formula & symmetry & system & functional & remark & result \\
\hline
Ga2AlB3N6 & P3m1 & - & r²SCAN+rVV10 & - & mean density of states in a window of roughly ±0.4 eV centred on EF 0.256 states/eV per atom \\
TaNbC2 & P3m1 & at the lattice parameters of TaNbN2 & r2SCAN & - & mean density of states in a window of roughly ±0.4 eV centred on EF 0.610 states/eV per atom \\
FeNi2 & Cmcm & - & LDA & - & mean density of states in a window of roughly ±0.4 eV centred on EF 0.909 states/eV per atom; spin polarisation near the Fermi level -61.41 %; maximum site-projected spin moment 2.885 Bohr magnetons \\
VSbO2Se2 & Cmmm & - & PBEsol & doubtful: the average over energy may be far from the value at the Fermi level itself, and can even change the other way & mean density of states in a window of roughly ±0.4 eV centred on EF 0.560 states/eV per atom \\
AlInB2Sb4 & P-4m2 & (110)-plane biaxial strain: +2%, cell clamped out of plane & revPBE & - & mean density of states in a window of roughly ±0.4 eV centred on EF 0.119 states/eV per atom \\
ZrTi4Nb3N8 & R3m & at a pressure of 20 GPa & r2SCAN & - & mean density of states in a window of roughly ±0.4 eV centred on EF 0.368 states/eV per atom \\
WSnS4 & Pmma & uniaxial [010] strain of +1%, laterally clamped & LDA & doubtful & mean density of states in a window of roughly ±0.4 eV centred on EF 0.323 states/eV per atom \\
TiNbW2Co8 & P3m1 & (11-20) biaxial strain, ε = +2.25% & PBEsol & - & mean density of states in a window of roughly ±0.4 eV centred on EF 1.526 states/eV per atom; spin polarisation near the Fermi level -3.81 %; maximum site-projected spin moment 0.455 Bohr magnetons; energy difference ΔE with respect to the unstrained lattice 17.20 meV/atom; mean in-plane stress (negative in compression) 10.22 GPa \\
Ti8C5 & R-3m & - & PBEsol & - & mean density of states in a window of roughly ±0.4 eV centred on EF 0.489 states/eV per atom \\
Co3Pd & Imm2 & no spin & PBE & - & mean density of states in a window of roughly ±0.4 eV centred on EF 2.561 states/eV per atom \\
FeCo3Pd2 & P3m1 & - & r2SCAN & - & mean density of states in a window of roughly ±0.4 eV centred on EF 0.796 states/eV per atom; spin polarisation near the Fermi level -56.95 %; maximum site-projected spin moment 3.074 Bohr magnetons \\
Co4GeSi & Pmc2_1 & non-spin-polarized & LDA (VWN) & - & mean density of states in a window of roughly ±0.4 eV centred on EF 1.089 states/eV per atom \\